* monoclinic MgWMoN4 [P2/m]: r2SCAN bulk modulus 300 GPa
* monoclinic monocalcium aluminate [P21/m]: r2SCAN modulus of rigidity 100 GPa, elastic modulus 251 GPa